Simulation summary

Task: estimate the r²SCAN result for Sr2Pd3Sb2 (C2/m).
Answer: Sr-4d N(EF) per eV per Sr atom 0.43, Pd-4d N(EF) per eV per Pd atom 0.20, Sb-5s N(EF) per eV per Sb atom 0.040 and Sb-5p N(EF) per eV per Sb atom 0.36

Task: estimate the r²SCAN result for Pd3Cu3Ag (P63/m).
Answer: Pd-4d N(EF) per eV per Pd atom 0.66, Cu-3d N(EF) per eV per Cu atom 0.12 and Ag-4d N(EF) per eV per Ag atom 0.042

Task: estimate the r²SCAN result for orthorhombic Ca₃Ge₇Ru₂ (Cmmm).
Answer: Ca-3d N(EF) per eV per Ca atom 0.24, Ru-4d N(EF) per eV per Ru atom 0.67, Ge-4s N(EF) per eV per Ge atom 0.058 and Ge-4p N(EF) per eV per Ge atom 0.29

Q: What does r²SCAN give for orthorhombic C₂CoLa (Amm2)?
A: The La-5d N(EF) per eV per La atom is 0.25, the La-4f N(EF) per eV per La atom is 0.048, the Co-3d N(EF) per eV per Co atom is 0.61 and the C-2p N(EF) per eV per C atom is 0.11.

Q: What does r²SCAN+rVV10 give for tetragonal BaFGaSb (P4/nmm)?
A: The Ba-5d N(EF) per eV per Ba atom is 0.12, the Ga-4s N(EF) per eV per Ga atom is 0.12, the Ga-4p N(EF) per eV per Ga atom is 0.24, the Sb-5s N(EF) per eV per Sb atom is 0.035, the Sb-5p N(EF) per eV per Sb atom is 0.10 and the F-2p N(EF) per eV per F atom is 0.006.

Q: What does r²SCAN give for monoclinic AgAl₄Zn (C2/m)?
A: The Ag-4d N(EF) per eV per Ag atom is 0.064, the Zn-3d N(EF) per eV per Zn atom is 0.012 and the Al-3p N(EF) per eV per Al atom is 0.27.

Q: What does r²SCAN give for orthorhombic Hf₂Ni₂Sn (Cmmm)?
A: The Hf-5d N(EF) per eV per Hf atom is 0.64, the Ni-3d N(EF) per eV per Ni atom is 0.30, the Sn-5s N(EF) per eV per Sn atom is 0.038 and the Sn-5p N(EF) per eV per Sn atom is 0.24.

Q: What does r²SCAN give for tetragonal CoFeGa₂ (I4/mmm)?
A: The Fe-3d N(EF) per eV per Fe atom is 0.41, the Co-3d N(EF) per eV per Co atom is 0.52, the Ga-4s N(EF) per eV per Ga atom is 0.008 and the Ga-4p N(EF) per eV per Ga atom is 0.087.

Q: What does r²SCAN give for tetragonal Ag₂MgPd₅ (I4/mmm)?
A: The Pd-4d N(EF) per eV per Pd atom is 0.91 and the Ag-4d N(EF) per eV per Ag atom is 0.077.

Q: What does r²SCAN give for Cr3Ni6Rh2 (P-1)?
A: The Cr-3d N(EF) per eV per Cr atom is 0.91, the Ni-3d N(EF) per eV per Ni atom is 1.02 and the Rh-4d N(EF) per eV per Rh atom is 0.89.

Task: estimate the r²SCAN result for monoclinic Al₉Cu₁₁ (C2/m).
Answer: Cu-3d N(EF) per eV per Cu atom 0.072 and Al-3p N(EF) per eV per Al atom 0.27

Task: estimate the r²SCAN+rVV10 result for tetragonal AsBaPt (I4₁md).
Answer: Ba-5d N(EF) per eV per Ba atom 0.26, Pt-5d N(EF) per eV per Pt atom 0.43, As-4s N(EF) per eV per As atom 0.018 and As-4p N(EF) per eV per As atom 0.67